According to GAM, orthorhombic ordered Sr$_2$Sb$_{0.5}$As$_{0.5}$ in Cmcm has a transverse speed of sound in a polycrystal of 2.141 km/s and an elastic Debye temperature of 210.0 K.

At the HSE06 level, trigonal ordered Mg$_{0.5}$Hg$_{0.5}$S$_{0.25}$Se$_{0.75}$ in P3m1 (-3% isotropic strain within the (10$\bar{1}$0) plane) (remark: without LO-TO splitting) shows a top optical phonon of 358 cm⁻¹.

According to r²SCAN, 1T-cobalt ditelluride has a density of 7.513 g/cm³, a mean distance to the nearest neighbour of 2.542 Å, a lattice constant a of 3.764 Å, a lattice constant c of 5.660 Å and a mean distance from the Co site to its 6 nearest neighbours of 2.542 Å. In experiments on it, a = 3.784, c = 5.403 Å (CdI2 type, quenched). In experiments on CoTe2 (marcasite, Pnnm), the density is 8 g/cm³ (from X-ray cell).

According to GW (G0W0 from PBEsol), CsCl-type ruthenium monosilicide in Pm$\bar{3}$m has a density of states within about 0.2 eV of the Fermi level of 0.143 states/eV per atom.

At the BEEF-vdW level, In5Sn in Cmmm shows a volume of 28.8 Å³ per atom.

According to MACE-MPA-0 (machine-learned potential), tetragonal Al$_6$CuCa in P4/mmm has an elastic constant C44 of 39.39 GPa, a Poisson's ratio (Hill average) of 0.272, a longitudinal speed of sound in a polycrystal of 6.415 km/s, a transverse speed of sound in a polycrystal of 3.591 km/s and an elastic Debye temperature of 446.4 K.

According to GGA-PBEsol, trigonal Ti$_5$WC$_4$Si$_2$ in P3m1 has a density of states within about 0.4 eV of the Fermi level of 0.309 states/eV per atom, a shear modulus (Hill average) of 150.6 GPa, a Young's modulus (Hill average) of 365.4 GPa, an elastic constant C11 of 385.4 GPa, an elastic constant C12 of 104.6 GPa and an elastic constant C13 of 137.5 GPa.

At the LAK level, orthorhombic W$_3$Ta in Immm (remark: doubtful: it includes the strain energy of another functional's geometry) shows an energy of formation of -0.07 eV per atom.

According to PET-MAD-S 1.6 (machine-learned potential), orthorhombic AgPdSc in Cmcm has a bulk modulus of 97 GPa.

According to HSEsol+SOC, monoclinic Nb$_3$TaCN in Cm has a calculated band gap of 0.00 eV.

According to GGA-PBEsol, monoclinic Al$_4$Rh$_2$Ru$_4$NbTi in C2/m has a density of states within about 0.4 eV of the Fermi level of 0.306 states/eV per atom, a shear modulus (Hill average) of 115.4 GPa, a Young's modulus (Hill average) of 296.0 GPa, a highest zone-centre vibration of the computed cell of 349.9 cm⁻¹, an energy of mixing from TiRu2RhAl2 and NbRu2RhAl2 in the Cmmm structure of -8.903 meV/atom and a Poisson's ratio (Hill average) of 0.283.

According to DD-r²SCANH, cubic HfS$_2$ (hafnium disulphide) in Fd$\bar{3}$m has a calculated smallest direct gap of 1.677 eV.

At the r²SCAN level, orthorhombic CoFeMn$_2$Y$_2$Ge$_4$ in C222 shows a density of states within about 0.4 eV of the Fermi level of 0.507 states/eV per atom, a spin polarisation near the Fermi level of -17.03 %, a highest zone-centre vibration of the computed cell of 275.8 cm⁻¹, a largest spin moment on one atom of 3.557 μB and an energy of mixing from YMnFeGe2 and YMnCoGe2 in the I-4m2 structure of -1.866 meV/atom.

At the PET-MAD-S 1.6 (machine-learned potential) level, trigonal Pb$_2$SrTe$_3$ in P$\bar{3}$m1 shows a volume of 35.8 Å³ per atom.

At the r²SCAN+SOC level, orthorhombic PdGa$_5$Nb$_2$ in C222 shows an energy of formation of -0.35 eV per atom.

According to r²SCAN, tetragonal SnZnCuNaSe$_4$ in I$\bar{4}$ has a lowest optical phonon at the zone centre (negative if imaginary) of 49.27 cm⁻¹.

At the BEEF-vdW level, TaNi6Sn in P4/mmm shows a volume of 12.9 Å³ per atom.

At the r²SCAN+D4 level, InGa3As4 in Pmm2 (+1% biaxial strain in the (010) plane) shows a calculated band gap of 0.53 eV. Experiment gives In0.25Ga0.75As (alloy, F-43m) a band gap of 1.18 eV (film, strained on GaAs, optical measurement).

According to SevenNet-l3i5 (machine-learned potential), rhombohedral PtIr in R$\bar{3}$m (remark: without LO-TO splitting) has a top optical phonon of 187 cm⁻¹.

According to GGA-PBEsol, tetragonal GaCuTiSc in P4mm has a resistivity times mean free path, ρλ (mean over directions) of 15.73 10⁻¹⁶ Ω m², a resistivity times mean free path, ρλ (in the basal plane) of 13.61 10⁻¹⁶ Ω m², a resistivity times mean free path, ρλ (along c) of 22.84 10⁻¹⁶ Ω m², a Poisson's ratio (Hill average) of 0.339, a longitudinal speed of sound in a polycrystal of 5.265 km/s and a transverse speed of sound in a polycrystal of 2.598 km/s.

According to r²SCAN, monoclinic Bi$_2$AsSeS in C2/m has a hole mass (harmonic mean over directions) of 0.319 m_e, a highest zone-centre vibration of the computed cell of 288.3 cm⁻¹ and an energy of mixing from Bi2AsS2 and Bi2AsSe2 in the C2/m structure of -1.075 meV/atom.

At the PET-OMat-S (machine-learned potential) level, BePbZn2S4 in I-42m (on the lattice of BeHgZn2S4) (remark: without LO-TO splitting) shows a top optical phonon of 556 cm⁻¹.

According to HSE06, hexagonal Y$_2$CSe in P6$_3$/mmc has a calculated smallest direct gap of 1.003 eV.

According to SOGGA11, β-Nb2C in P-31m has a volume of 14.0 Å³ per atom.